Calculated properties

Within r²SCAN-D4//ωB97X-D3(BJ), gaseous NbO2 (name: niobium dioxide) (remark: not checked against measurements) is found to have a first vertical ionization energy of 7.92 eV, an EA_vert of 1.58 eV, an EA (adiabatic) of 1.66 eV and an anion vertical electron detachment energy (VEDE) of 1.67 eV.
Within DD-PBE0 on HSE06 geometries, a vacancy of Ga in InGaZnO4 (space group P2/m) (Ga and Zn ordered in rows, charge 0, spin 1/2, about C1 symmetry) (remark: the state is in doubt) is found to have a sum of Ga atomic spin populations of 0.00 electrons, a sum of In atomic spin populations of 0.01 electrons, a sum of O atomic spin populations of 0.98 electrons and a sum of Zn atomic spin populations of 0.01 electrons.
Within r²SCAN-D4/SMD//B3LYP-D4, the SiF$_2$(NH$_2$)$_2$ + H$_3$PO$_4$ reaction leading to NH$_3$ + SiF$_2$(NH$_2$)(OP(O)(OH)$_2$) in an aqueous medium (undissociated species, c = 1 mol/L, pure H2O as implicit solvent only) (remark: checked against only a few measurements) is found to have a free energy of reaction ΔG$_r$ (T = 25 °C) of -26.8 kJ mol⁻¹.
substitutional Gd_Hf defect at the (100) 180° domain wall of Pca2_1 HfO$_2$ (defect at (0.5, 0, 0.5) of the nonpolar prototype cell, charge state -1, one per 51 Å² of a wall that preserves the tetragonal pattern and polar-layer registry and moves with each O staying in its cation tetrahedron) was studied in PBEsol on r²SCAN+rVV10 geometries (remark: not checked against measurements; depends on the cell's width), where its intrinsic domain-wall motion barrier (no defect) for the same wall area equals 0.321 eV.
HCl adsorbed on bare ZrN(100) (coverage 0.73 per nm², reacted: split into Cl (on Zr) and H (on Zr), 1 Cl-H bond opened) was studied in rev-vdW-DF2 (remark: the program warned about an electronic state), where its minimum Cl-Zr distance between adsorbate Cl and surface Zr equals 2.48 angstrom.
An N atom (in F5H5HfN3W; bonded to 2 H and Hf) of the adsorbed product of the step Hf-N-H* + WF6 → Hf-N-WF5* + HF (earlier: HfCl4 binds at N-H and loses Cl as HCl, then NH3 replaces the grafted group's Cl with NH2, releasing HCl (three times)) on β-Si3N4(0001) with 6.0 NH2 and 6.0 NH per nm² (coverage 0.67 per nm²) was studied in PBEsol ΔSCF on r²SCAN+rVV10 geometries (remark: its lab check passed, but had no case like this; the product may have lower forms), where its N 1s binding energy (referenced to the vacuum level of the adsorbate-free surface, calibrated to one measured line) equals 401.13 eV and its binding energy offset of the nitrogen 1s photoemission peak from the substrate's own peak equals 0.58 eV.
cyclo[CCCCHCH(O)CH](ads) + O(ads) → cyclo[CCCCCH(O)CH](ads) + OH(ads) on Mo(110) was studied in harmonic transition-state theory on optB88-vdW//rev-vdW-DF2 (remark: the same calculation in rev-vdW-DF2 missed its lab check on barriers), where its base-10 logarithm of the per-site forward rate constant in s⁻¹ at 200 °C and unit coverages equals -4.7, its base-10 logarithm of the per-site forward rate constant in s⁻¹ at 300 °C and unit coverages equals -1.6, its base-10 logarithm of the per-site forward rate constant in s⁻¹ at 400 °C and unit coverages equals 0.6 and its log10 of the reverse rate constant in s⁻¹ at 300 °C, per site at unit coverages equals 6.9.
Within scalar-relativistic MP2, the F + Ru system (two neutral atoms in free space) (collision: head-on, energy: CM frame, electronic state: lowest found) (remark: not checked against measurements) is found to have a minimum approach distance at an energy of 1 eV of 1.412 angstrom, a minimum approach distance at an energy of 3 eV of 1.362 angstrom, a minimum approach distance at an energy of 10 eV of 1.248 angstrom, a minimum approach distance at an energy of 30 eV of 1.080 angstrom, a minimum approach distance at an energy of 100 eV of 0.853 angstrom and a minimum approach distance at an energy of 300 eV of 0.657 angstrom.
Within r2SCAN meta-GGA, STHs (O-O peroxide defect, q = +2) in a-In-Zn-O (In/Zn = 2/1) (charge +2, as a peroxide ion, with O bonded to Zn at 1.99 Å, Zn at 2.03 Å, Zn at 2.07 Å, and O bonded to In at 2.25 Å) (remark: a learned potential made the glass; the holes would rather be in the valence band) is found to have a bond length d(O-O) of 1.511 angstrom, a highest harmonic LVM wavenumber of the defect in a rigid host of 794 cm-1 and a mean q$_{Bader}$ of that O of -0.70 e.
Within r²SCAN+rVV10, Ge-doped t-ZrO$_2$ (P42/nmc) at 6.25% of cation sites, with dopants filling successive neighbouring cation planes perpendicular to the polar-phase c axis (σ = 0, Zr$_{30}$Ge$_2$O$_{64}$ supercell) (remark: not checked against measurements) is found to have an average ion-clamped dielectric constant ε$_∞$ of 5.05.
The reaction [C5H4N]* + Hf(MeCp)2Me(OMe) → Me* + [C5H4N]Hf(MeCp)2(OMe)* (Hf(MeCp)2Me(OMe) = methoxo(methyl)bis(methylcyclopentadienyl)hafnium) at a full inhibitor layer of pyridine (bound by pyridine → C5H4N* + ½ H2; 4.7 per nm²), less one molecule per cell, on bare W(110) slab (at a gas pressure of 10 Pa, in a 1.48 nm² simulation cell) was studied in transition-state theory on rev-vdW-DF2//r²SCAN+rVV10 (remark: not checked against measurements; from a constrained structure, not a true saddle; the top may be a constrained point on the way into the layer; with estimated vibrations), where its log10 of the rate constant from the adsorbed state in s⁻¹ at 250 °C equals 0.8.
an isolated pair of neutral Kr and Ba atoms (lowest electronic state found, head-on collision, by centre-of-mass energy) was studied in scalar-relativistic Hartree-Fock (remark: not checked against measurements), where its minimum approach distance at an energy of 1000 eV equals 0.700 angstrom and its minimum approach distance at an energy of 3000 eV equals 0.4912 angstrom.